{"compound": "Si dangling bond (three O back bonds) near the SiO2/Si(001) interface (model 4)", "system": "3.3 Å into the amorphous SiO2 from interface 1, total charge 0, reaction: Si• + HF → Si-F + H", "method": "hybrid DFT (HSE06)", "remark": "one path at one site in one model; the released atom ends up bonded, not free; the reactants have a lower arrangement; not checked against measurements", "formation energy of the initial state from the neutral dangling bond and gas-phase HF [eV]": 0.08}
{"compound": "a Ga dangling bond (backed by three N) near the interface of SiO2 on GaN(1-100)", "system": "0.7 Å into the GaN from interface 2, total charge 0, reaction: Ga• + HF → Ga-F + H", "method": "HISS", "remark": "one path at one site in one model; an end point may not be fully relaxed; not checked against measurements", "formation energy of the initial state from the neutral dangling bond and gas-phase HF [eV]": 0.02, "energy of the reaction-path end point relative to the neutral dangling bond and HF at infinite separation [eV]": 0.74, "total-energy change from separated reactants to separated products [eV]": 0.62}
{"compound": "a Ge dangling bond (backed by three O) near the interface of nitrided GeO2 on Ge(001)", "system": "5.1 Å into the amorphous GeO2 from interface 1, total charge 0, reaction: Ge• + HF → Ge-F + H", "method": "HISS", "remark": "one path at one site in one model; the released atom ends up bonded, not free; an end point may not be fully relaxed; not checked against measurements", "formation energy of the initial state from the neutral dangling bond and gas-phase HF [eV]": -0.23}